Calculated properties

cubic Th3P4-type trititanium tetranitride / HSE06 hybrid DFT / net magnetic moment 0.00 μB per atom